At the LAK on r2SCAN geometries level, an O atom (bonded to 3 In; 3.02 Å from the defect) at interstitial H (charge -1; as a hydroxyl; nearest metals In at 2.4 Å, In at 2.7 Å, In at 2.7 Å, In at 3.3 Å and In at 3.4 Å) in amorphous In-Zn mixed oxide with a molar In-to-Zn ratio of 2:1 (remark: such values missed their lab check; a learned potential made the glass; it may ionize in a larger cell; metals trap two of the electrons, and in HSE06 such forms are almost never as stable as charge +1) shows a ¹⁷O quadrupolar coupling constant C_Q of -1.82 MHz.
According to dielectric-dependent range-separated hybrid r2SCAN, free-standing GaS monolayer with As at the Ga site has a charge state with the lowest formation energy at midgap EF of 0.00 e, a stable charge state, max. of 2 e and a lower limit of the stable charge-state range of -2 e.
At the rev-vdW-DF2 level, Si₃H₈* → SiH₃SiH₂* + SiH₃* on Si-terminated Mo₃Si(110) with 3.7 N(CH₃)₂ nm⁻² preadsorbed (periodic surface cell of 1.35 square nanometres) (remark: this method missed its lab check on clean surfaces' barriers; the layer rearranges into a higher form than its reference, and a lower one may exist; the search may have missed a lower arrangement of the layer) shows an ETS relative to the gas-phase reactant of -1.21 eV and a change in apparent activation energy relative to the clean surface, both measured from the gas phase of 0.49 eV.
According to ωB97M-V//ωB97X-D3(BJ), the gas-phase dissociation ZrH(iPr)3⁺ (rearranged) → ZrH(iPr)2 + iPr⁺ (remark: not checked against measurements) has a ΔE_diss(0 K) of 3.08 eV.
At the r²SCAN level, Zn on Si's site in Ni2Si [Pnma] (remark: not checked against measurements) shows a Zn impurity formation energy, referenced to bulk Zn and bulk Si of 0.81 eV.
At the LAK on r2SCAN geometries level, an O atom (bonded to 4 Zn; 3.04 Å from the defect) at interstitial H (charge -1; as H on metal; nearest metals Zn at 1.6 Å, Zn at 1.9 Å, In at 2.2 Å, Zn at 3.0 Å and Zn at 3.1 Å) in amorphous In-Zn mixed oxide with a molar In-to-Zn ratio of 1:3 (remark: such values missed their lab check; a learned potential made the glass; usually not the lowest form at this charge) shows a ¹⁷O quadrupolar coupling constant C_Q of 2.14 MHz.
At the binary-encounter-Bethe (BEB) theory on G0W0 levels//ωB97X-D3(BJ) level, gaseous Zr(SiMe3)Cl3 (name: trichloro(trimethylsilyl)zirconium) (remark: not checked against measurements) shows a peak electron-impact total ionization cross section (TICS) of 28.1 Å² and an electron energy at the ionization cross section maximum of 68 eV.
At the LDA level, (La, Li) co-doped rutile TiO₂ (2 Ti-site La and 2 interstitial Li in 8 f.u.) (stress-free P1 phase, most stable arrangement tested, ideal rutile frame with a ≤ b, single-domain state at fixed strain and 0 K) (remark: the same calculation in r2SCAN+rVV10 missed its lab check; the rutile cell is partly reconstructed; another form of the cell is lower in this method; undoped rutile TiO2 comes out much too soft) shows a static relative permittivity εr (lowest principal value) of 14.6, an intermediate principal static dielectric constant of 19.1 and a largest eigenvalue of the static dielectric tensor of 27.5.
According to LDA, a single layer of SnS-type SnSiSSe with Si and Se in the upper sublayer and Sn and S in the lower sublayer (displacement switched to the zigzag direction, polar lattice kept) (remark: not checked against measurements) has a total energy with respect to the polar structure of 46.61 meV per 4-atom cell.
At the HSE level, Al-site Re (Re_{Al}) in sapphire (Al₂O₃) (lowest formation energy configuration for each q) (remark: the supercell may bias an open shell's anisotropy; not checked against measurements) shows a P_min (q = 0), lowest principal value of the elastic dipole tensor Pij (P > 0 for expansion) of 12.1 eV, an intermediate eigenvalue of the elastic dipole tensor in charge state 0 (positive for lattice expansion) of 14.1 eV and a largest principal value of the elastic dipole tensor in charge state 0 (positive for lattice expansion) of 15.0 eV.
According to harmonic transition-state theory on r2SCAN+rVV10//rev-vdW-DF2, TaBr₅* + Si* → TaBr₄* + SiBr* on Si-terminated TaSi₂(101̄2) with a Si precoverage of 11.8 per nm² (periodic surface cell of 1.53 square nanometres) (remark: the same calculation in rev-vdW-DF2 missed its lab check on clean surfaces' barriers; the surface itself rearranges; may be too fast, as any rise to the separated fragments isn't counted) has a lg(kf/s⁻¹) at 200 °C, site-normalised, unit coverages of 4.3, a lg(kf/s⁻¹) at 300 °C, site-normalised, unit coverages of 5.9 and a lg(kf/s⁻¹) at 400 °C, site-normalised, unit coverages of 6.9.
According to r2SCAN ΔSCF on r2SCAN+rVV10 geometries, a Cl atom (bonded to 3 Pt of the surface) of reacted Si2Cl6 (split into Cl3Si (on Pt), Cl2Si (on Pt) and Cl (on Pt)) on bare Pt(111) (coverage 0.94 per nm²) (remark: not checked against measurements; other products may be lower) has a BE(Cl 2p3/2) + Φ(adsorbate-free surface) − BE(Cl 2p3/2, Cl bonded to Si in Si₂Cl₆ gas) of -2.36 eV, a Cl 2p3/2 BE shift, initial-state part (adsorbate-free surface WF added, reference: Cl bonded to Si in gas-phase Si₂Cl₆) of 1.19 eV and a Cl 2p3/2 BE shift due to final-state effects, referenced to Cl bound to Si in Si₂Cl₆ vapor (WF of the adsorbate-free surface added to the BE) of -3.55 eV.
According to r2SCAN+rVV10//rev-vdW-DF2, the reaction Ni(tmeda)Cl2* → Ni(tmeda)Cl* + Cl* on Ni/Si-terminated NiSi(111) precovered with 3.9 I per nm² (1.54 nm² cell, tmeda: tetramethylethylenediamine) (remark: the same calculation in rev-vdW-DF2 missed its lab check on clean surfaces' barriers; any barrier to entering the layer is left out; may be bound too weakly, as this method favours another spin) has an ETS relative to the gas-phase reactant of -1.09 eV.
According to r²SCAN, an O atom (bonded to 2 Ga and 1 Zn; 3.83 Å from the defect) at interstitial H (charge -1; as H on metal; nearest metals Zn at 1.6 Å, Zn at 1.8 Å, Ga at 3.1 Å, Ga at 3.1 Å and Zn at 3.3 Å) in amorphous Ga-Zn mixed oxide with a molar Ga-to-Zn ratio of 1:1 (remark: not checked against measurements; a learned potential made the glass; usually not the lowest form at this charge; without the cell's charged background, about 0.2 eV higher per unit of positive charge; with the core hole its sign may differ) has an O 1s binding energy shift in the initial-state approximation, relative to the O mean in the pristine film of 0.34 eV and a defect-induced initial-state shift in the O 1s binding energy of the same atom of 0.07 eV.
At the r²SCAN level, a Zn atom (bonded to 4 O; to 5 O without the defect; 3.22 Å from the defect) at an O vacancy holding two H (charge +2; as one H on metal and a hydroxyl; the missing O was bonded to 1 In and 2 Zn; nearest metals Zn at 1.9 Å, Zn at 2.0 Å, In at 2.2 Å, Zn at 2.7 Å and Zn at 3.1 Å) in amorphous 5:1:6 indium-gallium-zinc oxide (remark: such values missed their lab check; a learned potential made the glass) shows a QCC C_Q for Zn-67 of -17.2 MHz and a ηQ of 0.86.
According to PBEsol on r2SCAN+rVV10 geometries, a shorted capacitor of tetragonal (P4mm) PbTiO3 (001) between Ni-ended NiAl(001) electrodes (16 cation planes thick, ending in TiO2 below and PbO above, CsCl-type NiAl strained to fit the film, abrupt single-domain model, polarized away from the top interface) (remark: not checked against measurements; carriers spilled into the film in r2SCAN+rVV10, so barriers and fields reflect a pinned band edge, not the interface) has an out-of-plane E-field in the film (negative if depolarizing) of -4.0 MV/cm.